Crystal  Case  Functional  Remark  Result
SiO₂ with an amorphous structure  one CH4 molecule, closest guest–host pair H···O at 1.96 Å, in one cell's bottleneck, bounded by a ring of 7 Si plus 7 O and centred 2.02 Å from the nearest atom of the glass without the guest  transition-state theory on r2SCAN+rVV10  not checked against measurements; a learned potential made the glass; uncertain by an order of magnitude or more; a real film may be far more permeable  log10 of the permeability in mol/(m s Pa) (that cell's, dilute gas, 25 °C) -41.5; log10 of the permeability in mol/(m s Pa) (that cell's, dilute gas, 200 °C) -31.8; log10 of the permeability in mol/(m s Pa) (that cell's, dilute gas, 400 °C) -26.8; log10 of the permeability in mol/(m s Pa) (that cell's, dilute gas, 900 °C) -21.6
amorphous hydrogenated silicon carbonitride (a-SiCN:H) containing 39 at.% hydrogen (Si₃₆N₂₂C₂₈H₅₄ model)  one triplet O2 molecule, bottleneck geometry for a single cell: centre to nearest atom of the empty glass 2.04 Å, shortest guest–glass separation O···H 2.20 Å  transition-state theory on r2SCAN+rVV10  not checked against measurements; the glass is a bond-switching model; the search can miss sites where the gas takes an electron or reacts; uncertain by an order of magnitude or more; a real film may be far more permeable  log10 of the permeability in mol/(m s Pa) (that cell's, dilute gas, 25 °C) -19.1; log10 of the permeability in mol/(m s Pa) (that cell's, dilute gas, 200 °C) -17.5; log10 of the permeability in mol/(m s Pa) (that cell's, dilute gas, 400 °C) -16.6